Relaxed structures from a DFT study of the reaction Al(CH3)3(g) → Al(CH3)2* + CH3* (dissociative adsorption) at the two atoms of one dimer (bare As and bare As) on clean AlAs(001)-c(4×4)β; the dimer is the middle one of its block

They can include metastable forms, forms that only their symmetry keeps from distorting, and reference structures, such as a clean host or a free molecule. Many lattices were held, and may come from another functional. Learned potentials proposed many of the starting structures, and made any amorphous part.

A slab (25 Al, 38 As, 3 C and 21 H atoms), relaxed in r2SCAN+rVV10 with the first 28 atoms held:
87
Lattice="11.331 0 0 0 11.331 0 0 0 27.5" pbc="T T F"
H 0.594 0.594 6
H 6.259 0.594 6
H 2.239 2.239 6
H 7.904 2.239 6
H 5.072 5.072 6
H 10.737 5.072 6
H 0.594 6.259 6
H 6.259 6.259 6
H 2.239 7.904 6
H 7.904 7.904 6
H 5.072 10.737 6
H 10.737 10.737 6
As 1.416 1.416 6.994
As 7.082 1.416 6.994
As 4.249 4.249 6.994
As 9.915 4.249 6.994
As 1.416 7.082 6.994
As 7.082 7.082 6.994
As 4.249 9.915 6.994
As 9.915 9.915 6.994
Al 2.833 0 8.41
Al 8.498 0 8.41
Al 0 2.833 8.41
Al 5.665 2.833 8.41
Al 2.833 5.665 8.41
Al 8.498 5.665 8.41
Al 0 8.498 8.41
Al 5.665 8.498 8.41
As 9.91 1.427 9.827
As 4.229 1.475 9.826
As 1.477 4.227 9.825
As 7.108 4.215 9.822
As 4.215 7.108 9.822
As 9.92 7.128 9.821
As 1.427 9.91 9.827
As 7.127 9.921 9.822
Al 5.697 0.056 11.191
Al 5.619 5.619 11.191
Al 0.059 5.7 11.186
Al 0.037 0.036 11.265
Al 2.887 2.885 11.322
Al 8.555 2.864 11.254
Al 2.866 8.557 11.256
Al 8.634 8.634 11.253
As 7.114 7.116 12.408
As 10.039 4.242 12.581
As 4.236 10.04 12.592
As 1.453 1.45 12.677
As 7.117 1.446 12.669
As 1.451 7.115 12.669
As 4.276 4.274 12.811
As 10.002 9.999 12.813
Al 8.539 5.709 13.74
Al 5.707 8.538 13.746
Al 2.869 0.055 14.142
Al 0.053 2.874 14.127
Al 8.632 0.233 14.182
Al 5.625 2.69 14.18
Al 2.693 5.623 14.181
Al 0.239 8.631 14.179
As 7.195 4.399 15.277
As 9.865 7.05 15.269
As 4.402 7.191 15.286
As 7.053 9.857 15.274
As 4.207 1.395 15.7
As 10.043 1.548 15.686
As 1.393 4.202 15.693
As 1.543 10.036 15.703
As 8.014 8.005 16.632
As 6.203 6.192 16.708
As 8.958 3.464 16.785
As 10.801 5.292 16.781
As 3.47 8.955 16.793
As 5.296 10.801 16.782
H 9.777 10.845 18.128
H 8.058 11.26 18.149
C 8.851 10.746 18.705
H 10.784 7.811 19.067
H 5.802 8.799 19.067
Al 8.422 8.88 19.168
H 8.999 11.32 19.63
H 9.633 6.631 19.707
C 9.896 7.694 19.699
C 6.585 8.453 19.752
H 6.422 7.384 19.924
H 10.213 7.943 20.721
H 6.388 8.963 20.705

A slab (25 Al, 38 As, 3 C and 21 H atoms), relaxed in r2SCAN+rVV10 with the first 28 atoms held:
87
Lattice="11.331 0 0 0 11.331 0 0 0 27.5" pbc="T T F"
H 0.594 0.594 6
H 6.259 0.594 6
H 2.239 2.239 6
H 7.904 2.239 6
H 5.072 5.072 6
H 10.737 5.072 6
H 0.594 6.259 6
H 6.259 6.259 6
H 2.239 7.904 6
H 7.904 7.904 6
H 5.072 10.737 6
H 10.737 10.737 6
As 1.416 1.416 6.994
As 7.082 1.416 6.994
As 4.249 4.249 6.994
As 9.915 4.249 6.994
As 1.416 7.082 6.994
As 7.082 7.082 6.994
As 4.249 9.915 6.994
As 9.915 9.915 6.994
Al 2.833 0 8.41
Al 8.498 0 8.41
Al 0 2.833 8.41
Al 5.665 2.833 8.41
Al 2.833 5.665 8.41
Al 8.498 5.665 8.41
Al 0 8.498 8.41
Al 5.665 8.498 8.41
As 9.908 1.438 9.83
As 4.23 1.467 9.83
As 1.467 4.23 9.83
As 7.102 4.226 9.82
As 4.225 7.103 9.819
As 9.91 7.129 9.816
As 1.438 9.908 9.83
As 7.13 9.909 9.816
Al 5.69 0.022 11.186
Al 5.615 5.617 11.209
Al 0.023 5.691 11.187
Al 0.04 0.039 11.252
Al 2.894 2.894 11.319
Al 8.554 2.889 11.253
Al 2.888 8.554 11.254
Al 8.627 8.626 11.258
As 7.114 7.114 12.432
As 7.105 1.444 12.613
As 9.992 4.277 12.636
As 1.444 7.106 12.616
As 4.278 9.99 12.637
As 1.455 1.454 12.663
As 4.271 4.275 12.827
As 10.002 9.999 12.799
Al 8.483 5.734 13.846
Al 5.735 8.482 13.847
Al 2.882 0.056 14.114
Al 8.628 0.267 14.119
Al 0.062 2.885 14.113
Al 0.269 8.625 14.126
Al 5.658 2.675 14.159
Al 2.673 5.66 14.166
As 7.13 4.346 15.326
As 4.35 7.131 15.331
As 9.928 7.093 15.283
As 7.094 9.931 15.28
As 10.044 1.542 15.646
As 4.211 1.397 15.675
As 1.391 4.215 15.686
As 1.545 10.04 15.657
As 8.361 8.363 16.711
As 8.953 3.428 16.762
As 10.805 5.282 16.777
As 5.488 5.484 16.81
As 3.44 8.955 16.772
As 5.284 10.819 16.767
H 10.124 10.192 17.082
C 9.544 9.539 17.734
Al 6.925 6.915 18.3
H 10.211 8.901 18.317
H 8.914 10.133 18.399
H 8.757 5.08 18.926
H 5.324 8.973 18.866
C 8.233 5.923 19.377
C 5.921 8.216 19.374
H 8.992 6.604 19.78
H 5.237 7.658 20.027
H 6.624 8.743 20.032
H 7.68 5.529 20.241

A slab (25 Al, 38 As, 3 C and 21 H atoms), relaxed in r2SCAN+rVV10 with the first 28 atoms held:
87
Lattice="11.331 0 0 0 11.331 0 0 0 27.5" pbc="T T F"
H 0.594 0.594 6
H 6.259 0.594 6
H 2.239 2.239 6
H 7.904 2.239 6
H 5.072 5.072 6
H 10.737 5.072 6
H 0.594 6.259 6
H 6.259 6.259 6
H 2.239 7.904 6
H 7.904 7.904 6
H 5.072 10.737 6
H 10.737 10.737 6
As 1.416 1.416 6.994
As 7.082 1.416 6.994
As 4.249 4.249 6.994
As 9.915 4.249 6.994
As 1.416 7.082 6.994
As 7.082 7.082 6.994
As 4.249 9.915 6.994
As 9.915 9.915 6.994
Al 2.833 0 8.41
Al 8.498 0 8.41
Al 0 2.833 8.41
Al 5.665 2.833 8.41
Al 2.833 5.665 8.41
Al 8.498 5.665 8.41
Al 0 8.498 8.41
Al 5.665 8.498 8.41
As 9.91 1.427 9.827
As 4.229 1.475 9.825
As 1.476 4.228 9.826
As 7.108 4.216 9.822
As 4.216 7.109 9.822
As 9.92 7.129 9.821
As 1.427 9.911 9.826
As 7.126 9.922 9.824
Al 5.696 0.058 11.193
Al 5.62 5.62 11.192
Al 0.06 5.702 11.187
Al 0.036 0.036 11.264
Al 2.887 2.886 11.322
Al 8.556 2.866 11.255
Al 2.866 8.558 11.254
Al 8.633 8.634 11.252
As 7.115 7.117 12.409
As 10.038 4.247 12.581
As 4.235 10.04 12.593
As 1.453 1.449 12.675
As 7.116 1.45 12.67
As 1.452 7.118 12.67
As 4.276 4.275 12.811
As 10 9.997 12.812
Al 8.542 5.714 13.746
Al 5.709 8.541 13.746
Al 2.865 0.054 14.144
Al 0.055 2.879 14.122
Al 8.631 0.232 14.179
Al 5.626 2.694 14.183
Al 2.695 5.626 14.181
Al 0.236 8.629 14.182
As 7.196 4.401 15.28
As 9.866 7.049 15.284
As 4.405 7.191 15.285
As 7.053 9.858 15.277
As 4.206 1.392 15.701
As 10.048 1.546 15.674
As 1.394 4.203 15.692
As 1.537 10.037 15.706
As 8.014 8.012 16.645
As 6.203 6.195 16.713
As 8.958 3.451 16.782
As 10.8 5.281 16.789
As 3.464 8.95 16.791
As 5.289 10.794 16.785
H 9.739 10.906 18.029
H 8.017 11.29 18.176
C 8.859 10.791 18.671
H 10.895 7.943 18.922
Al 8.505 8.918 19.166
H 5.891 8.862 19.284
H 9.066 0.037 19.583
H 9.835 6.713 19.623
C 10.051 7.786 19.604
H 6.561 7.356 19.925
C 6.723 8.437 19.858
H 10.415 8.049 20.607
H 6.618 8.833 20.877
